formula & space group & method & remark & result \\
\hline
tetragonal La$_2$CuGa$_3$Al$_4$ & P$\bar{4}$m2, no. 115 & r²SCAN & - & width of hyperbolic range 0.00 eV; mean interband ε2 from 800 to 2500 nm 46 \\
KBaAuS2 & P2/c & r2SCAN+rVV10 & - & distance to the next valence band 0.00 eV \\
orthorhombic CsRbP$_3$ & Fmmm, no. 69 & HSE06 & - & calculated band gap 1.33 eV \\
tetragonal Co$_2$WGa & P4/mmm, no. 123 & r²SCAN & - & mean Bader charge (Co) -0.33 e; mean Bader charge (W) 0.44 e; mean Bader charge (Ga) 0.22 e \\
orthorhombic CoNi & Pmmn, no. 59 & r²SCAN & - & states at the Fermi level 0.91 per eV per atom \\
SrCaRh2Si2 & P4mm & r²SCAN & - & field gradient Vzz (Sr) -4.35 ×10²¹ V/m²; field gradient's asymmetry (Sr) 0.00; quadrupole coupling size (Sr) 32.1 MHz; highest NQR line (Sr) 5.35 MHz; field gradient Vzz (Ca) -1.01 ×10²¹ V/m²; field gradient's asymmetry (Ca) 0.00 \\
Rb4Sc3UTe8 & R-3m & r2SCAN+rVV10 & - & magnetisation 0.062 T \\
rhombohedral Sc$_4$RhIr$_2$ & R$\bar{3}$m, no. 166 & r²SCAN & - & colour CIELAB (L*) 78; colour CIELAB (a*) 2; colour CIELAB (b*) 14; colour CIELAB (C*) 15 \\
cubic BaCa$_3$Pt & Pm$\bar{3}$m, no. 221 & r²SCAN & - & wavelength (dip in reflectance) 520 nm; reflectance (dip in reflectance) 38 % \\
tetragonal CrMnRh$_6$ & P4/mmm, no. 123 & r²SCAN & - & shear modulus 128 GPa; Young's modulus 324 GPa; Poisson ratio 0.26; density 11 g/cm³; hydrostatic bulk modulus 228 GPa; universal anisotropy index 0.58 \\
CuTaTe2 & P21/m & r²SCAN & - & permittivity at 633 nm (ε1) 12; permittivity at 633 nm (ε2) 8.4 \\
hexagonal TmMgIn & P$\bar{6}$2m, no. 189 & r²SCAN & metallic, and in good metals electrons carry most of the heat & electronic thermal conductivity by Wiedemann Franz at 300 K 27 W/(m K); bulk over shear modulus 1.32; longitudinal sound speed 4.19 km/s; transverse sound speed 2.57 km/s; mean sound speed 2.84 km/s; Debye temperature 291 K; minimum lattice thermal conductivity 0.62 W/(m K) \\